A vacancy of Si next to interstitial H in HfSiO4 (space group I41/amd) (charge -3, atom: O with 1 H at 0.98 Å and 2 Hf at 2.04 to 2.16 Å, 1.0 Å from the defect) was studied in r²SCAN ΔSCF (remark: such values missed their lab check), where its core-level O 1s binding-energy shift (relative to the perfect crystal) equals -1.19 eV, its initial-state part of the O 1s shift (relative to the perfect crystal) equals -1.29 eV and its final-state (screening) part of the O 1s shift (relative to the perfect crystal) equals 0.10 eV.
An O atom (bonded to 2 Si at 1.63 to 1.64 Å with an angle of 146°; at the Si/SiO2 interface at the channel's upper face) in a stack of Al-doped HfO2/SiO2 dielectric stack on the (001) surface of silicon was studied in r²SCAN ΔSCF on HSE06 geometries (remark: atoms' shifts narrowly missed their lab check; one small model of the interface), where its core-level O 1s binding-energy shift (relative to the mean line inside the amorphous SiO2 on the channel's upper face) equals -1.09 eV.
The Li_Zn–Vac_O complex in ZnO (charge +1, atom: O with 1 Li at 1.87 Å and 3 Zn at 1.93 to 1.95 Å, 1.9 Å from the defect) was studied in r²SCAN ΔSCF (remark: such values missed their lab check), where its core-level O 1s binding-energy shift (relative to the perfect crystal) equals -0.17 eV, its initial-state part of the O 1s shift (relative to the perfect crystal) equals -0.30 eV and its final-state (screening) part of the O 1s shift (relative to the perfect crystal) equals 0.13 eV.
An O atom (neighbours Ga at 1.87 Å (which has 5 O), Zn at 1.91 Å (4 O), In at 2.10 Å (5 O); 2.56 Å from the defect) at interstitial H (charge -1; as H on metal; nearest metals Zn at 1.6 Å, In at 2.0 Å, Zn at 2.5 Å, Zn at 2.5 Å and Ga at 3.0 Å) in amorphous InGaZnO4 was studied in HSE06 ΔSCF on r²SCAN geometries (remark: not checked against measurements; a learned potential made the glass; usually not the lowest form at this charge; without the cell's charged background, about 0.2 eV higher per unit of positive charge), where its core-level O 1s binding-energy shift (relative to its element's mean in the defect-free film) equals -0.46 eV.
An O atom (bonded to 1 Al at 1.89 Å, 2 Hf at 2.07 to 2.16 Å and 1 Ti at 2.22 Å; bonded to the added Al; 2.1 Å into the amorphous HfO2 from the electrode's outer plane) at Al on N's site (2.3 Å into the amorphous HfO2 from the electrode's outer plane) in a stack of amorphous HfO2 and amorphous SiO2 between TiN(001) electrodes with 1.7 more O per nm² was studied in PBEsol ΔSCF on r²SCAN geometries (remark: atoms' shifts narrowly missed their lab check; one small model of the interface; includes a wider rearrangement of the stack; atoms move off their sites; the shift's zero is unsure by a few tenths of an eV), where its core-level O 1s binding-energy shift (relative to the mean line 3 to 5.5 Å from the metal in the amorphous HfO2 without the defect) equals 0.52 eV, its initial-state part of the O 1s shift (relative to the mean line 3 to 5.5 Å from the metal in the amorphous HfO2 without the defect) equals 0.65 eV and its final-state (screening) part of the O 1s shift (relative to the mean line 3 to 5.5 Å from the metal in the amorphous HfO2 without the defect) equals -0.13 eV.
Within r²SCAN ΔSCF on r²SCAN+rVV10 geometries, an O atom (in C5H7O2; bonded to C, and to Hf of the surface; accepting an H bond from O) of reacted acetylacetone (enol) (split into C5H7O2 (on Hf) and H (on O)) on clean monoclinic HfO2(001) surface (areal coverage of 0.95 per square nanometer) (remark: not checked against measurements; the surface is metastable, as it has a lower form; other products may be lower) is found to have a core-level O 1s binding-energy shift (relative to O bonded to C in gaseous Hacac) of 0.83 eV, an initial-state part of the O 1s shift (relative to O bonded to C in gaseous Hacac) of 2.13 eV and a final-state (screening) part of the O 1s shift (relative to O bonded to C in gaseous Hacac) of -1.30 eV.
Within PBEsol ΔSCF on HSE06 geometries, an O atom (bonded to 2 Si at 1.63 to 1.65 Å with an angle of 153°; 3.2 Å from the defect's centre; 0.9 Å into the amorphous SiO2 from the interface) at an N dangling bond (backed by two Si) with Se in place of the N (charge 0; 2.1 Å into the amorphous SiO2 from the interface) in a stack of nitrogen-containing SiO2 on the (001) surface of silicon (remark: atoms' shifts narrowly missed their lab check; one small model of the interface) is found to have a core-level O 1s binding-energy shift (relative to the same atom without the defect) of 0.10 eV, an initial-state part of the O 1s shift (relative to the same atom without the defect) of 0.20 eV and a final-state (screening) part of the O 1s shift (relative to the same atom without the defect) of -0.10 eV.
Within HSE06 ΔSCF on r²SCAN+rVV10 geometries, an O atom (in a molecule with no bond to the surface; bonded to H and C; accepting 2 H bonds from O, donating an H bond to O) of intact adsorbed BuOH on α-cristobalite SiO2(101) surface with 4.9 single silanol groups per nm² (areal coverage of 0.61 per square nanometer) (remark: not checked against measurements) is found to have a core-level O 1s binding-energy shift (relative to O bonded to H and C in gaseous BuOH) of 0.13 eV.
An O atom (in COS; bonded to C) of reacted COS (inserted into a surface Si-Si bond) on H–Si(100)(2×1) with one Si–H bond per dimer atom (areal coverage of 0.85 per square nanometer) was studied in r²SCAN ΔSCF on r²SCAN+rVV10 geometries (remark: not checked against measurements; other products may be lower; less sure, as electrons probably drifted into a level that the hole pulls down), where its core-level O 1s binding-energy shift (relative to O bonded to C in gaseous COS) equals -4.69 eV and its final-state (screening) part of the O 1s shift (relative to O bonded to C in gaseous COS) equals -2.80 eV.
Within LAK ΔSCF on r²SCAN geometries, an O atom (neighbours Zn at 1.89 Å (which has 4 O), Zn at 1.96 Å (4 O), In at 2.05 Å (4 O), In at 2.62 Å (6 O); 1.84 Å from the defect) at an O vacancy (charge +2; the missing O was bonded to 2 In, 1 Ga and 1 Zn; nearest metals Zn at 2.0 Å, In at 2.2 Å, Ga at 2.3 Å, In at 2.6 Å and Zn at 3.1 Å) in non-crystalline In–Ga–Zn oxide with [In]:[Ga]:[Zn] = 4:2:3 (remark: not checked against measurements; a learned potential made the glass; without the cell's charged background, about 0.2 eV higher per unit of positive charge) is found to have a core-level O 1s binding-energy shift (relative to its element's mean in the defect-free film) of 0.57 eV.
Within HSE06 ΔSCF, an O atom (bonded to 2 Ga at 1.82 to 1.92 Å and 1 In at 2.18 Å; 5.1 Å into the amorphous InGaZnO4 from the interface) in a stack of amorphous SiO2 on amorphous InGaZnO4 (remark: atoms' shifts narrowly missed their lab check; one small model of the interface) is found to have a core-level O 1s binding-energy shift (relative to the mean line inside the amorphous InGaZnO4) of -0.16 eV.
Within HSE06 ΔSCF on r²SCAN+rVV10 geometries, an O atom (bonded to O of the surface; accepting 2 H bonds from O) of adsorbed atomic O on 4H-SiC(0001), with one OH on each top Si atom (coverage 1.02 per nm²) (remark: not checked against measurements; an idealized termination; at best metastable, as a reacted form is lower; less sure, as electrons probably drifted into a level that the hole pulls down) is found to have a core-level O 1s binding-energy shift (relative to O bonded to 2 H in gaseous H2O) of -3.34 eV.
An O atom (neighbours Ga at 1.81 Å (which has 4 O), Ga at 1.92 Å (5 O), In at 2.18 Å (6 O)) in non-crystalline In–Ga–Zn oxide with [In]:[Ga]:[Zn] = 2:2:1 (melt-quench model no. 1, without defects) was studied in HSE06 ΔSCF on r²SCAN geometries (remark: not checked against measurements; a learned potential made the glass), where its core-level O 1s binding-energy shift (relative to its element's mean in the defect-free film) equals 0.22 eV.
An O atom (neighbours Zn at 1.98 Å (which has 4 O), Ga at 2.04 Å (5 O), In at 2.20 Å (5 O), Zn at 2.20 Å (5 O); 2.57 Å from the defect) at interstitial H (charge -1; as H on metal; nearest metals Zn at 1.8 Å, In at 1.8 Å, Ga at 2.6 Å, Zn at 2.9 Å and Zn at 3.0 Å) in non-crystalline In–Ga–Zn oxide with [In]:[Ga]:[Zn] = 1:3:2 was studied in LAK ΔSCF on r²SCAN geometries (remark: not checked against measurements; a learned potential made the glass; usually not the lowest form at this charge; without the cell's charged background, about 0.2 eV higher per unit of positive charge), where its core-level O 1s binding-energy shift (relative to its element's mean in the defect-free film) equals -1.10 eV.
Within RPBE ΔSCF on r²SCAN+rVV10 geometries, an O atom (bonded to H and O; donating an H bond to N) of intact adsorbed H2O2 on bare cubic TaN(100), distorted (coverage 0.65 per nm²) (remark: not checked against measurements; the thin slab distorts; the surface is metastable, as it has a lower form; the slab is probably too thin, so it may be 0.4 eV off; at best metastable, as a reacted form is lower) is found to have a core-level O 1s binding-energy shift (relative to O bonded to H and O in gaseous H2O2, after adding the adsorbate-free surface's work function) of -5.85 eV.
Within LAK ΔSCF on r²SCAN geometries, an O atom (neighbours Ga at 1.79 Å (which has 4 O), Zn at 1.93 Å (4 O), Zn at 1.99 Å (4 O); 3.57 Å from the defect) at an O vacancy holding one H (charge +1; as H on metal; the missing O was bonded to 1 In, 2 Ga and 1 Zn; nearest metals Ga at 1.8 Å, Zn at 1.9 Å, In at 2.6 Å, Ga at 2.9 Å and Ga at 3.3 Å) in non-crystalline In–Ga–Zn oxide with [In]:[Ga]:[Zn] = 1:3:6 (remark: not checked against measurements; a learned potential made the glass; includes a lasting rearrangement of the glass; without the cell's charged background, about 0.2 eV higher per unit of positive charge) is found to have a core-level O 1s binding-energy shift (relative to its element's mean in the defect-free film) of -0.55 eV.
An O atom (bonded to 4 Al at 1.89 to 2.01 Å; 4.7 Å into the amorphous Al2SiO5 from the interface at the N face (000-1) of GaN) in a stack of Al2SiO5/GaN(0001) interface was studied in HSE06 ΔSCF (remark: atoms' shifts narrowly missed their lab check; one small model of the interface), where its core-level O 1s binding-energy shift (relative to the mean line inside the amorphous Al2SiO5) equals 1.43 eV.
Within HSE06 ΔSCF on r²SCAN geometries, Ga on In's site in bixbyite In2O3 (space group Ia-3) (charge 0, on the In site with 6 O at 2.18 Å, atom: O with 1 Ga at 2.05 Å and 3 In at 2.15 to 2.23 Å, 2.0 Å from the defect) (remark: such values missed their lab check) is found to have a core-level O 1s binding-energy shift (relative to the perfect crystal) of -0.07 eV.
The N_O–Ga_i complex in beta-Ga2O3 (charge +2, on the Ga site with 4 O at 1.84 to 1.87 Å and the O site with 3 Ga at 1.84 to 1.94 Å, atom: O with 4 Ga at 1.89 to 2.07 Å, 2.0 Å from the defect) was studied in PBEsol ΔSCF on r²SCAN geometries (remark: such values missed their lab check), where its core-level O 1s binding-energy shift (relative to the same site in the perfect crystal) equals 1.20 eV and its core-level O 1s binding-energy shift (relative to the mean over O's sites in the perfect crystal) equals 0.98 eV.
An O atom (bonded to 2 Hf at 2.06 to 2.11 Å and 1 Zr at 2.14 Å; 2.7 Å from the defect's centre; 5.7 Å into the orthorhombic Hf0.5Zr0.5O2 from the interface) at an O vacancy (charge +1; spin moment 1 μB; 3.0 Å into the orthorhombic Hf0.5Zr0.5O2 from the interface) in a stack of orthorhombic Hf0.5Zr0.5O2(100) on amorphous SiO2 was studied in r²SCAN ΔSCF on HSE06 geometries (remark: atoms' shifts narrowly missed their lab check; one small model of the interface; the alloy is an ordered stand-in; the mean of any spin-split line), where its core-level O 1s binding-energy shift (relative to the mean line inside the orthorhombic Hf0.5Zr0.5O2 without the defect) equals 0.09 eV.
Within r²SCAN ΔSCF, O on N's site next to interstitial O in β-Si3N4 (space group P63/m) (charge -3, on the N site with 3 Si at 1.73 to 1.74 Å, atom: O with 3 Si at 1.72 to 1.82 Å and 1 N at 2.18 Å, part of the defect) (remark: such values missed their lab check) is found to have a core-level O 1s binding-energy shift (relative to O on N's site at charge +1) of -4.82 eV, an initial-state part of the O 1s shift (relative to O on N's site at charge +1) of -4.76 eV and a final-state (screening) part of the O 1s shift (relative to O on N's site at charge +1) of -0.06 eV.
An O atom (bonded to 3 Ir of the surface) of reacted O3 (split into O2 (on Ir) and O (on Ir)) on Ir(111), with a quarter layer of O in fcc hollows (2×2) (coverage 0.98 per nm²) was studied in RPBE ΔSCF on r²SCAN+rVV10 geometries (remark: not checked against measurements; other products may be lower), where its core-level O 1s binding-energy shift (relative to O bonded to O in gaseous O3, after adding the adsorbate-free surface's work function) equals -5.88 eV.
The O_Se–Vac_Se complex in 2H-WSe2 (2H polytype, at the measured lattice, charge 0, atom: O with 3 W at 2.05 Å, part of the defect) was studied in PBEsol ΔSCF on r²SCAN geometries (remark: such values missed their lab check), where its core-level O 1s binding-energy shift (relative to O on Se's site at charge 0) equals -0.01 eV.
Within HSE06 ΔSCF on r²SCAN+rVV10 geometries, an O atom (bonded to Mo, and to Zr of the surface) of intact adsorbed MoO2Cl2 on hydroxylated monoclinic ZrO2(-111), with 4.5 bridging OH per nm² (coverage 0.75 per nm²) (remark: not checked against measurements; a bond of the surface opens) is found to have a core-level O 1s binding-energy shift (relative to O bonded to Mo in gaseous MoO2Cl2) of -2.77 eV.
An O atom (of a hydroxyl; neighbours Ga at 1.86 Å (which has 4 O), Ga at 1.96 Å (5 O); H at 0.989 Å; 0.99 Å from the defect) at interstitial H (charge -1; as a hydroxyl; nearest metals Ga at 2.4 Å, Ga at 2.4 Å, Ga at 2.4 Å, Ga at 2.5 Å and Ga at 2.8 Å) in non-crystalline In–Ga–Zn oxide with [In]:[Ga]:[Zn] = 1:4:1 was studied in HSE06 ΔSCF on r²SCAN geometries (remark: a learned potential made the glass; it may ionize in a larger cell; metals trap two of the electrons, and in HSE06 such forms are almost never as stable as charge +1; without the cell's charged background, about 0.2 eV higher per unit of positive charge), where its core-level O 1s binding-energy shift (relative to its element's mean in the defect-free film) equals 1.33 eV.
An O atom (bonded to 4 Al at 1.84 to 2.19 Å; 1.8 Å into the amorphous Al2O3 from the interface) in a stack of As-terminated In0.5Ga0.5As(001)/Al2O3 heterostructure was studied in PBEsol ΔSCF on HSE06 geometries (remark: atoms' shifts narrowly missed their lab check; one small model of the interface; the alloy is an ordered stand-in), where its core-level O 1s binding-energy shift (relative to the mean line inside the amorphous Al2O3) equals 0.26 eV, its initial-state part of the O 1s shift (relative to the mean line inside the amorphous Al2O3) equals 0.97 eV and its final-state (screening) part of the O 1s shift (relative to the mean line inside the amorphous Al2O3) equals -0.71 eV.
Within r²SCAN ΔSCF, an O atom (neighbours Zn at 1.89 Å (which has 4 O), Zn at 1.92 Å (4 O), Zn at 1.96 Å (4 O), Zn at 2.04 Å (5 O); 3.36 Å from the defect) at an O vacancy (charge +2; the missing O was bonded to 4 Zn; nearest metals Zn at 1.7 Å, Zn at 2.1 Å, Zn at 2.9 Å, Zn at 2.9 Å and Zn at 3.0 Å) in amorphous In-Zn oxide (In:Zn = 1:5) (remark: not checked against measurements; a learned potential made the glass; without the cell's charged background, about 0.2 eV higher per unit of positive charge) is found to have a core-level O 1s binding-energy shift (relative to its element's mean in the defect-free film) of -0.40 eV.
An O atom (bonded to 2 Hf at 1.96 to 2.00 Å and 1 Ti at 2.05 Å; 2.9 Å from the defect's centre; 2.0 Å into the monoclinic HfO2(010) from the electrode's outer plane) at O on N's site (in the electrode's outer plane) in a stack of TiN(001)/m-HfO2(010)/TiN(001) stack was studied in r²SCAN ΔSCF (remark: atoms' shifts narrowly missed their lab check; one small model of the interface; the stack has a lower, rebuilt form), where its core-level O 1s binding-energy shift (relative to the same atom without the defect) equals 0.08 eV.
Within r²SCAN ΔSCF, an O atom (neighbours Ga at 1.90 Å (which has 4 O), Zn at 1.98 Å (4 O), Zn at 2.05 Å (4 O), Zn at 2.10 Å (4 O); 1.75 Å from the defect) at an O vacancy (charge +2; the missing O was bonded to 2 Ga and 2 Zn; nearest metals Ga at 1.8 Å, Zn at 2.3 Å, Zn at 2.6 Å, Ga at 2.6 Å and Zn at 3.0 Å) in amorphous Ga-Zn oxide (Ga:Zn = 2:1) (remark: not checked against measurements; a learned potential made the glass; includes a lasting rearrangement of the glass; without the cell's charged background, about 0.2 eV higher per unit of positive charge) is found to have a core-level O 1s binding-energy shift (relative to its element's mean in the defect-free film) of 0.35 eV.
Within HSE06 ΔSCF on r²SCAN geometries, an O atom (neighbours Ga at 1.87 Å (which has 3 O), In at 2.06 Å (6 O), In at 2.11 Å (6 O); 3.18 Å from the defect) at an O vacancy holding one H (charge -1; as H on metal; the missing O was bonded to 3 In and 1 Ga; nearest metals Ga at 1.6 Å, In at 1.7 Å, In at 2.3 Å, In at 2.5 Å and Ga at 3.7 Å) in non-crystalline In–Ga–Zn oxide with [In]:[Ga]:[Zn] = 3:2:1 (remark: not checked against measurements; a learned potential made the glass; it may ionize in a larger cell; metals trap two of the electrons, and in HSE06 such forms are almost never as stable as charge +1; without the cell's charged background, about 0.2 eV higher per unit of positive charge) is found to have a core-level O 1s binding-energy shift (relative to its element's mean in the defect-free film) of -0.80 eV.
Within PBEsol ΔSCF on HSE06 geometries, the mean line of the regular O atoms inside the amorphous Al2O3 in a stack of a-Al2O3 on ZnO(11-20) (remark: one small model of the interface; includes this model's interface dipole) is found to have a core-level O 1s binding-energy shift (relative to the mean line inside the ZnO) of 0.49 eV.
Within PBEsol ΔSCF on r²SCAN geometries, the Vac_Hf–Vac_O complex in HfZrO4 (space group Pc, #7) (polar orthorhombic phase, Hf and Zr in alternate (001) planes, charge -2, on the O site with 2 Hf at 2.04 to 2.13 Å and 1 Zr at 2.17 Å, atom: O with 2 Zr at 2.04 to 2.15 Å and 1 Hf at 2.06 Å, 2.4 Å from the defect) (remark: such values missed their lab check) is found to have a core-level O 1s binding-energy shift (relative to the same site in the perfect crystal) of -1.03 eV and a core-level O 1s binding-energy shift (relative to the mean over O's sites in the perfect crystal) of -0.80 eV.